Computed values

r2SCAN on HSE06 geometries run on β-Ga2O3 [C2/m], Al on Ga's site next to Fe on Ga's site, charge 0, spin 5/2, on the Ga site with 6 O at a mean 2.00 Å and the Ga site with 6 O at a mean 2.00 Å, about C1 symmetry, nucleus: Fe with 6 O at 1.96 to 2.14 Å, part of the defect and with the most spin (remark: transition-metal guests' couplings missed their lab check; the orbital term is left out, and may be large) finished: ⁵⁷Fe isotropic HFC constant = -16.5 MHz, ⁵⁷Fe dipolar hyperfine parameter A_dip (A∥ = A_iso + 2A_dip) = 0.12 MHz